Simulation summary

| Compound | Symmetry | Method | Remark | Energy required to liberate one O2 molecule [eV per molecule] |
|---|---|---|---|---|
| Ac2FeAlO6 | No. 125 | r2SCAN+U | the crystal is unstable | 6.61 |
| KNaRuO4 | No. 52 | r2SCAN | the crystal is unstable | 1.50 |